Calculated properties

[HISS] In dangling bond (backed by two As and one O) with added OH near the interface of HfO2 on In-terminated InAs(001), 0.2 Å into the InAs from interface 1, the upper cation-terminated (001) face of InAs against HfO2 (remark: one site in one model; the site was built around H, so may be tight; a lower structure may be missing; the passivant also bonds to other atoms; a nearby site is lower; a lower state of another sort isn't counted; not checked against measurements): passivation reaction energy (negative if exothermic) exchanging atoms with O2 molecules and H2 molecules (Fermi level at mid-gap of InAs) = -2.81 eV, passivation reaction energy (negative if exothermic) from H2O, releasing 1/2 H2 (Fermi level at mid-gap of InAs) = -0.06 eV
[HSE06] Ge dangling bond (backed by three Ge) with added OH near the interface of Al2O3 on Ge(001), 0.5 Å into the Ge from interface 2, the lower (001) face of Ge against Al2O3 (remark: one site in one model; the site was built around H, so may be tight; a lower structure may be missing; not checked against measurements): passivation reaction energy (negative if exothermic) exchanging atoms with O2 molecules and H2 molecules (Fermi level at mid-gap of Ge) = -2.90 eV, passivation energy with H2O, releasing 1/2 H2 (negative if exothermic, Fermi level at Ge midgap) = -0.29 eV